[DFT (r2SCAN)] amorphous 4:2:3 indium-gallium-zinc oxide, 13 O atoms (those within 4 Å of the defect) at an O vacancy (charge 0; the missing O was bonded to 3 In; nearest metals In at 1.6 Å, In at 2.0 Å, In at 2.2 Å, Ga at 3.0 Å and Zn at 3.2 Å) (remark: not checked against measurements; a learned potential made the glass): initial-state contribution to the mean oxygen 1s binding-energy shift from the same atoms in the absence of the defect = 0.08 eV
[ωB97M-V//ωB97X-D3(BJ)] gas-phase dissociation GaMe(NMe2)2 → GaMe(NMe2) + NMe2 (remark: not checked against measurements): bond dissociation energy at 0 K = 3.20 eV
[HSE06 on r²SCAN geometries] amorphous InGaZnO4, In atom (with a share of the trapped electrons; neighbours O at 2.11, 2.27, 2.32, 2.40 and 2.44 Å; nearest metal Ga at 2.65 Å; 2.29 Å from the defect) at an O vacancy holding one H (charge -1; as H on metal; the missing O was bonded to 3 In and 1 Ga; nearest metals Ga at 2.0 Å, Ga at 2.2 Å, In at 2.3 Å, In at 2.3 Å and In at 2.9 Å) (remark: such values missed their lab check, which had only other elements; a learned potential made the glass; metals trap two of the electrons, and in HSE06 such forms are almost never as stable as charge +1; includes a lasting rearrangement of the glass): QCC C_Q for In-115 = -382 MHz, asymmetry parameter η of the electric field gradient tensor = 0.15
[r²SCAN+rVV10] amorphous SiO2 surface with an OH density of 4.1 nm⁻², GaCl3 adsorbed, slab cell with a surface area of 1.45 nm² (remark: one patch of a glass that a learned potential made; the slab has a lower form): shortest gallium–oxygen distance, from the molecule to the surface = 1.99 Å, shortest chlorine–hydrogen distance, from the molecule to the surface = 2.29 Å, percentage elongation of the most stretched Ga-Cl bond of the adsorbate = 4 %, net Bader charge on the adsorbed molecule = -0.07 e
[transition-state theory on r²SCAN+rVV10 (no better than guessing on published processes)] bare W(110) versus amorphous Ta2O5 with 4.7 OH per nm², initial uptake of tetrakis(dimethylamido)hafnium after the inhibitor 3-hexyne (100 Pa; a full layer wherever it stays), precursor at 10 Pa (remark: this method missed its lab check on sticking probabilities; first steps on ideal surfaces, not a film's selectivity; one patch of a glass that a learned potential made; the slab has a lower form; this approach missed its lab check on selectivity; uptake on Ta2O5 may be too high; uptake on W(110) is rough): log10 of the ratio of the uptake rate on W(110) to that on Ta2O5 at 150 °C = -22.1, log10 of the ratio of the uptake rate on W(110) to that on Ta2O5 at 250 °C = -19.9, log10 of the ratio of the uptake rate on W(110) to that on Ta2O5 at 350 °C = -18.4
[optB88-vdW//rev-vdW-DF2] elementary step CH3CH2CH2CH2* + * → CH3CH2CH2CH* + H* on Ru(10-15) (remark: not checked against measurements): reaction energy with each species adsorbed separately = -0.14 eV
[ωB97M-V//ωB97X-D3(BJ)] gas-phase dissociation Rh(acac)(CO) → Rh(CO) + acac, acac: acetylacetonato (remark: not checked against measurements): bond dissociation energy at 0 K = 3.32 eV
[hybrid DFT (HSE06)] monoclinic hafnium dioxide (space group P2_1/c), interstitial Mo (Mo_i), spin magnetic moments of 0 and 1 μB in charge states 0 and -1, respectively, metastable in charge state 0: total mass-weighted distortion ΔQ (0/-1) = 5.73 amu^½ Å, largest atom displacement on changing charge state, 0/-1 = 0.43 Å
[hybrid DFT (HSE06)] H interstitial in amorphous In-Ga-Zn-O (In:Ga:Zn = 1:2:1), mean value over the sites (remark: a learned potential made the glass; probably too shallow; leaves out levels buried in the valence band, so may be too shallow): EKS − E_CBM for the occupied H level, q = -1 = -2.31 eV
[hybrid DFT (HSE06)] rutile stannic oxide (space group P4_2/mnm), Al substitutional on Sn (Al_Sn), +1 charge state, S = 1, near-C1 symmetry: sum of Al atomic spin populations = -0.01 electrons, sum of O atomic spin populations = 2.04 electrons, sum of Sn atomic spin populations = -0.03 electrons
[HSE06 on r²SCAN+rVV10 geometries] perovskite BaTiO3 with 3 Sn for Ti in 8 formula units, one quasi-random cell, stress-free (remark: not checked against measurements): energy of formation from the perovskites, 0.625 BaTiO3 + 0.375 BaSnO3 = -1.4 meV per formula unit
[transition-state theory on rev-vdW-DF2//r²SCAN+rVV10] clean (111) facet of Cu, reaction Hf(NMe2)4 → C8H23HfN4* + H* (by C-H scission; Hf(NMe2)4 = tetrakis(dimethylamido)hafnium) at a full inhibitor layer of hexafluoroacetylacetone (enol) (bound by Hhfac → C5HO2F6* + ½ H2; 2.7 per nm²), less one molecule per cell,, cell footprint 1.48 nm², gas pressure set to 10 Pa (remark: not checked against measurements; a product has no bond to the surface, and might desorb; an unconfirmed saddle; assumes that the H is carried off; the inhibitors move aside, over an unknown barrier; with estimated vibrations): log10 of net reaction events per site per second at 150 °C, disregarding competing reactions = -1.9, log10 of net reaction events per site per second at 250 °C, disregarding competing reactions = -2.6, log10 of net reaction events per site per second at 350 °C, disregarding competing reactions = -3.0
[CCSD(T)//ωB97X-D3(BJ)] gas-phase ion-pair formation e⁻ + HfCpMe2 → HfCpMe⁺ + CH3⁻ + e⁻ (remark: not checked against measurements): minimum energy thermochemically required for the reaction at 0 K = 9.13 eV
[ωB97M-V//ωB97X-D3(BJ)] gas-phase ion-pair dissociation e⁻ + SiH3Cl → SiH2Cl⁺ + H⁻ + e⁻ (remark: not checked against measurements): minimum energy thermochemically required for the reaction at 0 K = 10.90 eV
[ωB97M-V//ωB97X-D3(BJ)] gas-phase reaction HfCl4 + SiH3OSiOSiH3 → Hf(SiCl(OSiH3)2)Cl3, second reactant: a molecular model of a twofold Si, which is a silylene; surface modeled: silica (remark: not checked against measurements): enthalpy of the singlet transition state for step 2 of 2 relative to the separated reactants at 298 K = -30.2 kJ mol⁻¹
[detailed balance with unit sticking on optB88-vdW//rev-vdW-DF2] SiH2I2 adsorbate on Si-terminated RhSi(011) with the MnP structure (lattice axes b < a < c) (remark: the same calculation in rev-vdW-DF2 missed its lab check on binding energies; some starts fell apart, so it may be short-lived): log10 k_des(200 °C) in s⁻¹ = 8.4, log10 k_des(300 °C) in s⁻¹ = 9.8, log10 k_des(400 °C) in s⁻¹ = 10.8
[DFT (r2SCAN)] CoSi (space group P213), free-standing 1.21 nm diameter [100] nanowire, 48 atoms per repeat, as Co24Si24, 300 K, current along the wire (remark: not checked against measurements; magnetic here, unlike the bulk, perhaps spuriously; functionals differ widely on its moments; the k-mesh may miscount a channel): G_ball (ΔEF = -0.2 eV) = 2.74 G₀, G_ball (ΔEF = -0.1 eV) = 1.71 G₀, G_ball (ΔEF = +0.1 eV) = 1.99 G₀, G_ball (ΔEF = +0.2 eV) = 2.48 G₀
[DFT (r2SCAN)] Li2AgPb (space group F-43m), crystal structure from r2SCAN: Fermi velocity averaged over the Fermi surface = 10.7 ×10⁵ m/s
[RPBE//rev-vdW-DF2] elementary step Al(CH3)I2* + * → Al(CH3)I* + I* on Mo(110) (remark: the path may not begin at the reactant's pose): ETS relative to the gas-phase reactant = -0.01 eV
[transition-state theory with Eckart tunneling on CCSD(T)//ωB97X-D3(BJ)] homogeneous gas reaction SiCl(CH3)3 + SiCl2 → CH3Si(CH3)2SiCl3 (bond insertion) (remark: the same calculation in ωB97M-V missed its lab check on rates; may be far slower at low pressure): base-10 logarithm of the limiting high-pressure rate constant k∞ in cm³ molecule⁻¹ s⁻¹ at 100 °C = -23.5, base-10 logarithm of the limiting high-pressure rate constant k∞ in cm³ molecule⁻¹ s⁻¹ at 200 °C = -21.8, base-10 logarithm of the limiting high-pressure rate constant k∞ in cm³ molecule⁻¹ s⁻¹ at 300 °C = -20.6, base-10 logarithm of the limiting high-pressure rate constant k∞ in cm³ molecule⁻¹ s⁻¹ at 400 °C = -19.7
[ωB97X-D3(BJ)] gas-phase ligand-exchange reaction MoO2F2 + AlI3 → MoO2FI + AlFI2: ΔrS(298 K, 1 bar) = 19.2 J/(mol K), zero-point energy correction to the reaction enthalpy = 0.1 kJ mol⁻¹
[B3LYP-D4/C-PCM with 12 explicit outer waters] [AgCl2]- in aqueous media, linear singlet complex: average silver–chlorine bond length = 2.401 Å, nHB donated to outer-shell waters = 0.00, no. of H-bonds accepted from outer H₂O = 5
[r²SCAN+rVV10//rev-vdW-DF2] Al(C2H5)2 adsorbate on the Al/Co-terminated CoAl(110) facet (remark: the same calculation in rev-vdW-DF2 missed its lab check; the slab's lower magnetic state isn't used): formation energy (reference species: Al(s), CH4(g), H2(g)) = 1.25 eV
[HISS] HfZrO4 (space group Pc), W on Hf's site, net spin 2 μB at charge -2 and 1 μB at charge -3 (remark: one charge is never the lowest (negative U); such barriers missed their lab check, and real ones can be far lower): electron capture barrier Eb (classical, CCD, initial charge state q = -2) = 0.23 eV